* Zr3GeO8 (I-42m), Ag_Zr defect (8-fold site), substitution level 1/6: r2SCAN meta-GGA total magnetic moment per cell 1 μB, maximum local spin moment 0.256 μB
* Sr2SbBr (R-3m), (11-20) surface, 9.5 Å film: BEEF-vdW specific surface energy 0.55 J/m^2
* manganese cobalt telluride MnCoTe2 (P-4m2), sheet, 3-layer: r2SCAN+rVV10 (remark: doubtful) workfunction 4.87 eV
* Ca3CrN3 (Cmcm), neutral N vacancy (site 2 of 2), 28-atom cell: DFT (PBEsol) average DOS within approximately ±0.4 eV of the Fermi level 0.498 states/eV per atom, spin polarization P close to the Fermi level 13.23 %, total magnetic moment per cell 3.328 μB